Relaxed structures from a DFT study of Co on Sc's site in ScAl7N8 (Cm)

They can include metastable forms and reference structures, such as a clean host or a free molecule. Learned potentials proposed many of the starting structures, and made any amorphous part.

A periodic cell (Al28CoN32Sc3, charge +3, net moment 1 μB), relaxed in HSE06:
64
Lattice="-5.0116 6.3218 5.4805 5.0116 6.3218 -5.4805 -5.0257 6.3218 -5.484" pbc="T T T"
Al 0.053 11.111 -8.185
N -0.612 9.543 -7.445
Al -2.563 15.791 -7.356
Al -2.495 9.513 -7.337
Al -2.468 12.645 -7.282
N -0.532 12.664 -7.255
N -3.175 6.322 -5.466
N 1.91 6.322 -5.457
Al -4.923 9.417 -5.509
N -3.012 9.497 -5.46
Sc -0.042 9.49 -5.472
N 2.052 9.451 -5.455
N -3.012 12.639 -5.458
Al -4.934 15.807 -5.504
N -2.994 15.79 -5.479
Al 0.003 6.328 -5.445
N -5.524 7.765 -4.621
Al 2.508 7.862 -4.558
N -5.522 17.496 -4.616
N -0.642 7.798 -4.501
Al -2.504 7.924 -4.504
Al -2.454 11.101 -4.513
Al -2.472 14.186 -4.51
N -5.578 14.366 -4.503
N -5.618 10.809 -4.397
N -0.567 11.176 -4.427
Al -4.945 7.832 -2.753
N -3.073 4.737 -2.708
Al 0.036 4.772 -2.743
N 1.958 4.769 -2.747
N -3.074 7.918 -2.701
Al 0.024 7.863 -2.737
N 1.949 7.877 -2.748
Al -4.915 11.118 -2.673
N -3.032 11.084 -2.684
Al 0.044 11.052 -2.675
N -3.055 14.229 -2.693
Al -4.977 14.279 -2.724
N -5.655 9.472 -2.098
N -0.592 6.315 -1.89
Al -7.499 12.655 -1.865
Al -2.438 3.166 -1.802
N -0.516 3.186 -1.805
Al -2.48 6.321 -1.822
Al -2.424 9.486 -1.801
N -0.511 9.466 -1.817
N -5.585 12.667 -1.807
Al -2.525 12.667 -1.764
N -0.531 12.656 -1.667
N -2.974 6.314 0.047
Sc -5.072 9.469 -0.031
N -2.982 9.509 0.014
Co -9.98 12.624 0.005
Al -4.947 6.327 0.076
Sc -0.055 6.293 0.057
Al -2.508 11.095 0.92
Al -2.519 4.692 0.974
N -5.58 7.816 1.044
Al -2.455 7.948 0.956
Al -7.517 11.039 0.974
N -5.639 11.142 0.96
N -3.087 4.757 2.78
Al -4.942 7.94 2.793
N -3.06 7.911 2.77

A periodic cell (Al28CoN32Sc3, charge +2), relaxed in HSE06 with forces of up to 0.13 eV/Å left:
64
Lattice="-5.0116 6.3218 5.4805 5.0116 6.3218 -5.4805 -5.0257 6.3218 -5.484" pbc="T T T"
Al 0.053 11.103 -8.185
N -0.615 9.534 -7.442
Al -2.501 9.506 -7.333
Al -2.457 12.645 -7.289
N -0.53 12.645 -7.263
Co -4.974 6.323 -5.468
N -3.183 6.323 -5.469
Al -0.007 6.323 -5.457
N 1.906 6.323 -5.456
Al -4.945 9.48 -5.502
N -3.018 9.497 -5.464
Sc -0.029 9.5 -5.471
N 2.063 9.456 -5.458
Sc -5.049 12.645 -5.455
N -2.978 12.645 -5.467
Al -4.945 15.809 -5.502
N -3.018 15.792 -5.464
N -5.524 7.782 -4.613
Al 2.51 7.868 -4.559
N -5.524 17.508 -4.613
N -0.643 7.808 -4.515
Al -2.513 7.928 -4.508
N -5.587 10.911 -4.491
Al -2.468 11.099 -4.51
Al -2.468 14.19 -4.51
N -5.586 14.379 -4.49
N -0.575 11.17 -4.419
N -3.076 4.728 -2.707
Al 0.025 4.777 -2.748
N 1.955 4.765 -2.747
Al -4.958 7.864 -2.704
N -3.076 7.918 -2.707
Al 0.025 7.869 -2.748
N 1.955 7.88 -2.747
Al -4.986 11.029 -2.723
Al 0.066 11.04 -2.678
N -3.061 11.071 -2.692
N -3.061 14.219 -2.692
Al -4.986 14.26 -2.722
N -5.627 9.434 -1.961
N -0.604 6.323 -1.916
Al -7.513 9.461 -1.852
Al -7.494 12.645 -1.867
Al -2.437 3.156 -1.805
N -0.517 3.18 -1.819
Al -2.488 6.323 -1.825
Al -2.438 9.49 -1.805
N -0.518 9.466 -1.819
N -5.589 12.644 -1.815
Al -2.547 12.645 -1.772
N -0.534 12.645 -1.661
N -2.998 6.323 0.038
Sc -5.041 9.468 0.009
N -2.949 9.512 0.023
Al -4.958 6.323 0.076
Al -2.502 11.1 0.922
Al -2.451 4.706 0.955
Al -2.45 7.939 0.955
Al -7.524 11.04 0.972
N -5.655 11.16 0.965
N -5.586 7.797 1.061
N -3.061 4.743 2.771
Al -4.946 7.928 2.803
N -3.061 7.903 2.771

A periodic cell (Al28CoN32Sc3, charge +3, net moment 1 μB), relaxed in DD-RSH-CAM:
64
Lattice="-5.0116 6.3218 5.4805 5.0116 6.3218 -5.4805 -5.0257 6.3218 -5.484" pbc="T T T"
Al 0.061 11.078 -8.169
N -0.628 9.518 -7.435
Al -2.429 12.645 -7.386
Al -2.508 9.5 -7.332
N -0.528 12.645 -7.257
Al -2.508 15.789 -7.332
Co -5.015 6.323 -5.473
N -3.034 6.323 -5.471
Al 0.004 6.323 -5.451
N 1.941 6.323 -5.454
Al -4.956 9.493 -5.498
N -3.029 9.487 -5.462
Sc -0.027 9.495 -5.479
N 2.056 9.47 -5.456
N -2.849 12.645 -5.461
Al -4.956 15.797 -5.498
N -3.029 15.802 -5.462
Al 2.496 7.889 -4.551
N -0.624 7.811 -4.507
N -5.58 7.936 -4.515
Al -2.493 7.922 -4.501
N -5.577 10.947 -4.5
Al -2.469 11.006 -4.461
N -5.577 14.342 -4.5
Al -2.469 14.283 -4.461
N -5.58 17.353 -4.515
N -0.602 11.179 -4.448
N -3.069 4.735 -2.702
Al 0.018 4.771 -2.743
N 1.939 4.763 -2.736
Al -4.95 7.889 -2.688
N -3.069 7.911 -2.702
Al 0.018 7.875 -2.743
N 1.938 7.883 -2.736
Al -5 11.033 -2.721
Al 0.066 11.034 -2.704
N -3.084 11.055 -2.687
N -3.084 14.234 -2.687
Al -5 14.257 -2.721
N -5.64 9.45 -1.955
N -0.593 6.323 -1.901
Al -7.478 12.645 -1.876
N -0.605 12.645 -1.863
Al -2.437 3.166 -1.793
N -0.519 3.172 -1.822
Al -2.484 6.323 -1.82
Al -2.437 9.48 -1.793
N -0.519 9.474 -1.822
N -5.573 12.645 -1.814
Al -2.572 12.645 -1.792
N -2.996 6.323 0.038
Sc -0.023 6.323 0.019
Sc -5.038 9.473 0.001
N -2.956 9.497 0.024
Al -4.943 6.323 0.07
Al -2.515 11.079 0.929
Al -2.449 4.713 0.953
N -5.613 7.788 1.033
Al -2.449 7.933 0.953
Al -7.504 11.046 0.979
N -5.635 11.156 0.974
N -3.064 4.742 2.762
Al -4.945 7.934 2.776
N -3.064 7.904 2.762

A periodic cell (Al28CoN32Sc3, charge +2), relaxed in DD-RSH-CAM:
64
Lattice="-5.0116 6.3218 5.4805 5.0116 6.3218 -5.4805 -5.0257 6.3218 -5.484" pbc="T T T"
Al 0.055 11.105 -8.186
N -0.616 9.537 -7.442
Al -2.502 9.508 -7.336
Al -2.452 12.645 -7.29
N -0.527 12.646 -7.261
Al -2.502 15.781 -7.336
Co -4.975 6.322 -5.466
N -3.193 6.323 -5.466
Al -0.012 6.324 -5.459
N 1.903 6.322 -5.453
Al -4.946 9.474 -5.501
N -3.017 9.5 -5.465
Sc -0.029 9.502 -5.472
N 2.063 9.453 -5.458
Sc -5.044 12.645 -5.457
N -2.972 12.644 -5.468
Al -4.945 15.815 -5.5
N -3.016 15.79 -5.465
N -5.521 7.771 -4.618
Al 2.515 7.867 -4.56
N -5.519 17.518 -4.615
N -0.645 7.807 -4.516
Al -2.513 7.931 -4.506
N -5.585 10.909 -4.495
Al -2.465 11.101 -4.507
Al -2.465 14.189 -4.507
N -5.585 14.38 -4.494
N -0.574 11.17 -4.416
N 1.952 7.878 -2.75
N -3.075 4.727 -2.706
Al 0.023 4.778 -2.748
N 1.953 4.767 -2.749
Al -4.958 7.863 -2.709
N -3.076 7.919 -2.705
Al 0.022 7.869 -2.749
Al -4.99 11.025 -2.726
Al 0.065 11.041 -2.675
N -3.065 11.073 -2.691
N -3.065 14.217 -2.692
Al -4.991 14.264 -2.725
N -5.628 9.43 -1.962
N -0.605 6.323 -1.918
Al -7.5 12.644 -1.868
Al -2.436 3.153 -1.805
N -0.518 3.179 -1.819
Al -2.488 6.323 -1.826
Al -2.436 9.492 -1.804
N -0.518 9.467 -1.818
N -5.595 12.644 -1.819
Al -2.55 12.645 -1.769
N -0.535 12.644 -1.651
N -2.994 6.323 0.039
Sc -5.04 9.466 0.009
N -2.949 9.515 0.024
Al -4.957 6.322 0.082
Al -2.495 11.101 0.921
Al -2.447 4.703 0.955
Al -2.447 7.943 0.955
Al -7.523 11.037 0.974
N -5.655 11.161 0.965
N -5.585 7.797 1.065
N -3.063 4.741 2.77
Al -4.947 7.925 2.806
N -3.064 7.904 2.769

A periodic cell (Al28CoN32Sc3, charge +2), relaxed in DD-RSH-CAM:
64
Lattice="-5.0116 6.3218 5.4805 5.0116 6.3218 -5.4805 -5.0257 6.3218 -5.484" pbc="T T T"
Al 0.055 11.087 -8.168
N -0.623 9.522 -7.431
Al -2.504 9.505 -7.33
Al -2.453 12.644 -7.288
N -0.528 12.644 -7.266
Al -2.505 15.785 -7.33
Co -5.008 6.323 -5.477
N -3.025 6.323 -5.467
Al 0.01 6.323 -5.45
N 1.947 6.323 -5.456
Al -4.942 9.504 -5.495
N -3.016 9.495 -5.463
Sc -0.028 9.495 -5.473
N 2.055 9.465 -5.461
Sc -5.04 12.644 -5.46
N -2.972 12.645 -5.466
Al -4.942 15.786 -5.496
N -3.016 15.794 -5.463
N -0.62 7.807 -4.505
N -5.574 7.937 -4.523
Al -2.489 7.936 -4.499
Al 2.5 7.887 -4.544
N -5.595 10.93 -4.489
Al -2.47 11.097 -4.513
Al -2.469 14.193 -4.514
N -5.593 14.359 -4.489
N -5.574 17.352 -4.524
N -0.582 11.166 -4.438
N -3.073 4.729 -2.703
Al 0.024 4.78 -2.738
N 1.944 4.765 -2.734
Al -4.956 7.88 -2.686
N -3.073 7.916 -2.704
Al 0.025 7.865 -2.737
N 1.945 7.88 -2.734
Al -4.99 11.027 -2.726
Al 0.068 11.024 -2.707
N -3.075 11.06 -2.701
N -3.075 14.229 -2.702
Al -4.99 14.263 -2.725
N -5.635 9.446 -1.951
N -0.612 6.322 -1.913
Al -7.471 12.645 -1.875
N -0.6 12.645 -1.865
Al -2.437 3.156 -1.805
N -0.518 3.179 -1.816
Al -2.492 6.322 -1.82
Al -2.438 9.49 -1.805
N -0.518 9.467 -1.817
N -5.568 12.645 -1.813
Al -2.572 12.645 -1.802
N -3.006 6.324 0.039
Sc -5.04 9.472 0.007
N -2.957 9.503 0.019
Al -4.962 6.322 0.071
Al -2.512 11.08 0.937
Al -2.454 4.711 0.953
N -5.592 7.801 1.042
Al -2.453 7.936 0.953
Al -7.501 11.032 0.982
N -5.632 11.16 0.974
N -3.062 4.743 2.771
Al -4.944 7.944 2.774
N -3.062 7.903 2.771
